First-principles data

[r²SCAN+rVV10] free-standing (101) slab of polar orthorhombic (Pca21) Hf0.5Zr0.5O2 with 8 cation layers, polarization along c, alternating Hf and Zr planes, 3 O per 37 Å² cell on each surface replaced by 2 F each (remark: not checked against measurements): mean cation–anion bond length in cation layer 7 (numbered from the positively polarized face) = 2.115 angstrom, mean cation–anion bond length in cation layer 8 (numbered from the positively polarized face) = 2.059 angstrom
[r²SCAN+rVV10] freestanding ZrO2 membrane with (112) faces and 8 cation layers, derived from the tetragonal P42/nmc polymorph, Miller indices refer to a 3.6 × 3.6 × 5.2 Å cell, 1×2 supercell, clean surfaces (remark: not checked against measurements; it may have no barrier to the lower form; only metastable): average bond distance in metal layer 7 counting from the face with the higher vacuum energy = 2.132 angstrom, average bond distance in metal layer 8 counting from the face with the higher vacuum energy = 2.094 angstrom
[r²SCAN+rVV10] free-standing (101) slab of polar orthorhombic (Pca21) HfO2 with 7 cation layers, polar axis along c, clean surfaces (remark: not checked against measurements; it may have no barrier to the lower form; only metastable): mean cation–anion bond length in cation layer 7 (numbered from the positively polarized face) = 2.063 angstrom